Calculated properties

Bi4O4TeS (Cmmm, orthorhombic) by PBEsol+D3 (remark: doubtful: it includes the strain energy of another functional's geometry) => energy relative to the composition-weighted average of Bi2O2Te and Bi2O2S in their I4/mmm forms 27.19 meV atom⁻¹